Crystal  Symmetry  Case  Method  Shortest bond length of Os at the dislocation core [angstrom]  Löwdin atomic charge of Os at the dislocation core [e]  Distance from the dislocation core center to the most stable site [angstrom]  Excess Voronoi cell volume at its preferred segregation site in the solute-free core [%]
cubic Ag  Fm$\bar{3}$m, #225  Os_Ag at the 1/2⟨110⟩ edge dislocation, Burgers vector 1/2⟨110⟩, line along ⟨112⟩, glide plane (111), one defect per 9.9 Å of line  PBEsol  2.76  -0.46  6.4  -2.1